1. LiGaGeS4 [I-4]: r2SCAN+rVV10 heat of formation -0.85 eV per atom
2. CsNa2Cu3As2 [R-3m]: r2SCAN+rVV10 heat of formation -0.37 eV per atom